monoclinic WReS₂Te₂ in #6, 2D sheet, layer count 2 by DFT-LDA → density of states within about 0.2 eV of the Fermi level 0.428 states/eV per atom
orthorhombic NaCd in #59 by GGA-PBEsol → density of states within about 0.2 eV of the Fermi level 0.388 states/eV per atom